Calculated properties

Within r2SCAN meta-GGA, cleavage fracture on a (100) plane decorated with Mn_Cu substitutional defects in Cu (copper) in Fm-3m (Mn at the cleaved surface after relaxation, Mn areal density 3.92 nm⁻², i.e. 1 per 4 in-plane primitive cells, uncharged cell, interlayer spacing 1.79 Å at the cut) is found to have an E_vac − EF (of the face with Mn) of 4.3 eV. A (100)-oriented surface of TiAl3 (titanium trialuminide) in I4/mmm (D022 structure, 15.3 Å slab, relaxed in the 1×1 cell, cut between atomic planes 1.91 Å apart, with Ti and Al outermost on both sides) was studied in r2SCAN meta-GGA (remark: r2SCAN probably overstates the clean faces' magnetism), where its E_vac − EF equals 4.4 eV.